Simulation summary

| Formula | Symmetry | Theory | Result |
|---|---|---|---|
| TaRuP | F-43m | r²SCAN | density 10.55 g/cm³; energy above competing phases 223 meV/atom; cohesive energy 6.50 eV/atom |
| trigonal ordered Ga0.75Al0.25Se | No. 156 | rev-vdW-DF2 | density 4.59 g/cm³; energy above competing phases 11 meV/atom |
| orthorhombic Li2GeWN4 | No. 31 | r²SCAN | density 5.78 g/cm³; energy above competing phases 34 meV/atom; cohesive energy 4.89 eV/atom |
| RbSc2NTe2 | P4/mmm | r²SCAN | density 4.62 g/cm³; energy above competing phases 178 meV/atom; cohesive energy 4.55 eV/atom |